{"formula": "MnNi5", "sg": "Cmmm, no. 65", "xc": "HSE", "ΔEf [eV per atom]": -0.2}
{"formula": "ZrPdGe", "sg": "P6_3mc, no. 186", "xc": "MS2", "mean density of states in a window of roughly ±0.2 eV centred on EF [states/eV per atom]": 0.286}